Calculated properties

Q: What does HSE06 give for Si on Hf's site next to interstitial H in monoclinic HfO2 (P21/c) (net spin 0 μB at charge +1 and 1 μB at charge 0) (remark: one charge is never the lowest (negative U); such energies were too low in their lab check)?
A: The vertical photoionisation energy for electron release from charge state 0 is 4.12 eV.

Q: What does HSE06 give for a Ga DB backed by three N atoms near the Al$_{0.25}$Ga$_{0.75}$N(0001)/Al$_2$O$_3$ interface (0.9 Å into the Al0.25Ga0.75N from interface 1, the Ga face, (0001), of Al0.25Ga0.75N against Al2O3, total charge 0, reaction: among the atoms of Ga-F + H2O, a step that breaks Ga-F, O-Al, Al-F and O-H and forms O-H, Al-O and Al-F) (remark: one path at one site in one model; the reactants have a lower arrangement; not checked against measurements)?
A: The reactant-state energy measured from the neutral passivated site and a gas-phase H$_2$O molecule at infinite separation is 0.70 eV.

Task: estimate the r2SCAN ΔSCF on r2SCAN+rVV10 geometries result for a surface Zn atom (bonded to 2 F and O, and to 2 F of the adsorbate; 2.6 Å below the adsorbate-free surface's top heavy atom) beside reacted MoF6 (split into F5MoO (with O from the slab, on Zn) and F (on Zn)) on fluorinated w-ZnO(10-10), 11.9 F nm⁻² (coverage = 0.75/nm2) (remark: its lab check passed, but had no case like this; the surface is metastable, as it has a lower form; other products may be lower).
Answer: zinc 2p3/2 core-electron binding energy shift (ΔCEBE) from the same level in the substrate 0.99 eV, initial-state contribution to the substrate-referenced zinc 2p3/2 binding-energy shift 0.25 eV and final-state component of the Zn 2p3/2 CLS (referenced to the substrate line) 0.74 eV

Q: What does PBEsol give for Pd at the coincidence interface of Mo(110) with TiN(001) (one solute atom per 0.84 nm², matched at 12:10 surface cells, rotated by 26.2°, TiN strained by -1.9% and -4.1%) (remark: the same calculation in r2SCAN missed its lab check; an idealized interface, with no sites tried inside the TiN; the fracture surfaces are metastable)?
A: The change in Griffith work of interfacial separation per solute atom (Rice-Wang, negative if embrittling), solute on the TiN fracture surface is 2.18 eV.

Task: estimate the DD-RSH-CAM result for a P interstitial in B-niobium(V) oxide (No. 15) (remark: a lower state may be missing; this method missed its lab check).
Answer: (4+/2+) thermodynamic transition level below the conduction band edge 0.49 eV and (2+/+) thermodynamic transition level below the conduction band edge 0.47 eV

Q: What does HSE06 give for a Ga vacancy near the interface of Al$_2$O$_3$ on In$_{0.5}$Ga$_{0.5}$As(001) with As surface termination (8.3 Å into the In0.5Ga0.5As from interface 1, the upper As-terminated (001) face of In0.5Ga0.5As against Al2O3, at a site bonded to 4 As, Fermi level at the VBM of In0.5Ga0.5As, against α-Ga) (remark: one site in one model; not converged with the cell's size; a hybrid's energy for a metal is a doubtful reference; not checked against measurements)?
A: The defect formation energy in charge state -2 is 4.32 eV.

Task: estimate the r2SCAN+rVV10//rev-vdW-DF2 result for the reaction Cu(P(CH3)3)(Cp)* → Cu(cyclo[CCHCHCHCH])(P(CH3)3)* + H* on Al-terminated θ-CuAl2(001) precovered with 2.7 CH3CH(CH2)CH3 per nm² (in-plane cell area 1.83 nm²) (remark: the same calculation in rev-vdW-DF2 missed its lab check on clean surfaces' barriers; the surface itself rearranges; a bond is so stretched that an adsorbate may be little more than its pieces; the layer rearranges into a higher form than its reference, and a lower one may exist; the barrier may be far too high, as the path may not begin at the reactant's lowest pose; the search may have missed a lower arrangement of the layer).
Answer: intrinsic activation energy of the surface step, from the adsorbed reactant 0.97 eV

Task: estimate the r2SCAN+rVV10 result for the etch step (*Ge)SiH(OH)2 + HF(g) + H2O(g) → *GeH + H2O(g) + SiHF(OH)2(g) (HF breaking the last Si-Ge back bond, with H2O as the proton's relay) on (111) surface of germanium with every outermost atom terminated by a single hydrogen atom (simulation cell of 1.25 nm²).
Answer: Δμ per cell along the outward normal (final minus initial surface, any gaseous product removed) 0.23 e Å

Task: estimate the r²SCAN result for a Zn atom (bonded to 4 O; to 5 O without the defect; 2.87 Å from the defect) at an O vacancy holding one H (charge +1; as H on metal; the missing O was bonded to 2 Ga and 1 Zn; nearest metals Ga at 1.7 Å, Zn at 2.0 Å, Ga at 2.5 Å, Zn at 2.9 Å and Ga at 3.1 Å) in amorphous Ga-Zn oxide (Ga:Zn = 2:1) (remark: not checked against measurements; a learned potential made the glass; includes a lasting rearrangement of the glass; without the cell's charged background, about 0.2 eV higher per unit of positive charge; with the core hole its sign may differ).
Answer: initial-state Zn 1s core-level binding energy shift relative to the Zn average in the defect-free film 0.07 eV and defect-induced initial-state shift in the Zn 1s binding energy of the same atom 0.20 eV

Task: estimate the r²SCAN result for monoclinic Hf$_{0.5}$Zr$_{0.5}$O$_2$, space group P21/c, doped with calcium (6.25% of cation sites) and containing 3.12% compensating oxygen vacancies (film constrained in plane to the (001) net of the polar phase, biaxially strained by -2%, own lowest-energy orientation, alloy modeled by one Hf$_{15}$Zr$_{15}$Ca$_2$O$_{62}$ SQS) (remark: not checked against measurements).
Answer: energy referenced to the polar Pca21 film -25.9 meV per formula unit

Q: What does HSE06 on r2SCAN+rVV10 geometries give for Pca2₁ Hf$_{0.5}$Zr$_{0.5}$O$_2$ with 3.12% Zn on cation sites, compensated by vacancies on 1.56% of O sites (film orientation (001), biaxial strain 0%, one Zr$_{16}$Hf$_{15}$ZnO$_{63}$ SQS, switching path: uniform, via Pbcm, oxygen through the cation planes) (remark: not checked against measurements)?
A: The activation barrier for ferroelectric switching is 172.0 meV per formula unit.

Task: estimate the r²SCAN result for an O atom (bonded to 2 Ga and 1 Zn; 2.80 Å from the defect) at an O vacancy (charge +2; the missing O was bonded to 3 Ga; nearest metals Ga at 1.8 Å, Ga at 2.2 Å, Ga at 2.5 Å, Zn at 2.9 Å and Zn at 3.8 Å) in amorphous Ga-Zn oxide (Ga:Zn = 1:1) (remark: not checked against measurements; a learned potential made the glass; includes a lasting rearrangement of the glass; without the cell's charged background, about 0.2 eV higher per unit of positive charge; with the core hole its sign may differ).
Answer: initial-state O 1s core-level binding energy shift relative to the O average in the defect-free film 0.12 eV and defect-induced initial-state shift in the O 1s binding energy of the same atom 0.35 eV